Simulation summary

compound & symmetry & functional & valence spin splitting [meV] & valence spin splitting coefficient α [eV Å] & conduction spin splitting [meV] & conduction spin splitting coefficient α [eV Å] \\
\hline
Hf$_{3}$Ni$_{4}$Bi$_{2}$Sb$_{2}$ & I$\bar{4}$2m & r2SCAN with spin–orbit coupling & 33 & 0.54 & 0.00 & 0.22 \\